Simulation summary

strontium platinum hydride (Sr$_2$PtH$_4$) (space group I4/mmm, tetragonal) was studied in DFT-HSE06, where its calculated E$_g$ (direct) equals 1.856 eV.
Within DFT-HSE06, SrP (space group Immm) (on the lattice of SrAs) is found to have a calculated E$_g$ (direct) of 1.209 eV.